Computed values

| formula | symmetry | system | method | result |
|---|---|---|---|---|
| zinc-blende ZnS | F-43m | Co substituting for Zn, 6.25% Co | r2SCAN+rVV10 | net μ<sub>spin</sub> per cell 3 μ_B; maximum spin magnetic moment on a single atom 2.403 μ_B |
| NbS | P3m1 | Gd substituting for Nb, 1 in 18 | HSE12 | DOS within ~0.4 eV of E<sub>F</sub> 0.454 states/eV per atom; spin polarisation of the electronic states near the Fermi level -0.72 %; net μ<sub>spin</sub> per cell 6.997 μ_B; maximum spin magnetic moment on a single atom 7.046 μ_B |
| InAl3Sb4 | R3m | (11-20) surface, 11.1 Å film | HSE06 | surface formation energy 0.55 J m-2 |
| Ta<sub>5</sub>Mo<sub>3</sub> | I4mm, No. 107 | W<sub>Ta</sub> (site 1 of 4), 1 of 20 replaced | PBEsol | energy of substitution -0.04 eV |
| TaWSSe<sub>3</sub> | P3m1, No. 156 | Sc<sub>W</sub> (next to 6 Se), 1 of 6 replaced | r2SCAN+D3(BJ) | DOS within ~0.4 eV of E<sub>F</sub> 0.450 states/eV per atom |
| V<sub>4</sub>AgGaC<sub>2</sub> | P-6m2, No. 187 | (11-20) facet, 4.3 Å slab | HSE06 | DOS within ~0.2 eV of E<sub>F</sub> 0.427 states/eV per atom |
| NaZnAsO<sub>4</sub> | I-4, No. 82 | (100) facet, 12.8 Å slab | HSE06 | ionization potential 8.12 eV |
| Co5Pd | P-3m1 | - | PBEsol | bulk modulus K 230 GPa |
| ScF<sub>3</sub> | Pm-3m, No. 221 | - | HSE06 | computed largest gap near E<sub>F</sub> 8.782 eV; computed electronic gap between occupied and empty levels 8.782 eV |
| ZrTiSnS<sub>6</sub> | P3m1, No. 156 | Ga<sub>Ti</sub>, 1 of 4 replaced | HSE06+D3(BJ) | energy of substitution 3.84 eV |
| Ca<sub>2</sub>PbBr<sub>6</sub> | P-31m, No. 162 | - | r²SCAN | m<sub>e</sub>* 0.73 mₑ |
| CaLa2HfO6 | P21/c | (010) surface, 6.0 Å film | HSE06 | ionization potential 5.93 eV |